Within rev-vdW-DF2, gaseous Zn(C7H9N)2(C5H9OS)2 (C7H9N has SMILES Cc1cncc(C)c1, C5H9OS has SMILES CC(C)(C)C(=O)[S-]) (from the crystal with space group P-1, 2 formula units per primitive cell, an ordered model of a disordered crystal) is found to have a dipole moment of 6.59 D, an average zinc–sulfur bond length of 2.304 Å and an average zinc–nitrogen bond length of 2.080 Å. Mg on Si's site in α-quartz SiO2 (P3221) (charge -1, spin 1/2, about C1 symmetry, nucleus: O with 2 Si at 1.61 to 1.62 Å, 2.58 Å from the atom with the most spin) was studied in r2SCAN on HSE06 geometries (remark: HSE06, which gave the structure, may spread the hole too far), where its ¹⁷O nuclear quadrupole coupling e²Qq/h equals -5.00 MHz and its Voronoi spin population of the atom equals 0.054 electrons. Within scalar-relativistic r2SCAN, a two-atom system of uncharged Ne and Ca in free space (lowest electronic state found) is found to have a highest occupied orbital eigenvalue εH at 0.9 Å of -3.55 eV, a highest occupied orbital eigenvalue εH at 1 Å of -3.51 eV, a highest occupied orbital eigenvalue εH at 1.1 Å of -3.47 eV, a highest occupied orbital eigenvalue εH at 1.2 Å of -3.43 eV, a highest occupied orbital eigenvalue εH at 1.3 Å of -3.42 eV and a highest occupied orbital eigenvalue εH at 1.4 Å of -3.42 eV. the gas-phase dissociative electron attachment e⁻ + HfMeCl3 → HfMeCl2⁻ + Cl was studied in PBE0-D3(BJ)//ωB97X-D3(BJ) (remark: not checked against measurements), where its minimum energy thermochemically required for the reaction at 0 K equals 4.44 eV.